Calculated properties

| Compound | Space group | System | Functional | Remark | Core energy above that of the lowest structure in r2SCAN [eV/Å] |
|---|---|---|---|---|---|
| indium monophosphide | F-43m | screw-oriented perfect dislocation, Burgers vector 1/2⟨110⟩, line along ⟨110⟩, core structure: shuffle set, in the middle of a six-membered ring, dipole array with cores 20 Å apart | HSE06 on r2SCAN geometries | the same calculation in r2SCAN missed its lab check; the lowest core is split in two, so its energy depends on the cell | 0.038 |
| aluminium arsenide | F-43m | screw-oriented perfect dislocation, Burgers vector 1/2⟨110⟩, line along ⟨110⟩, core structure: glide set, reconstructed with a double period, dipole array with cores 20 Å apart | dielectric-dependent r2SCAN hybrid on r2SCAN geometries | the same calculation in r2SCAN missed its lab check; the lowest core is split in two, so its energy depends on the cell; the structures' cores lie at unlike spacings | 0.053 |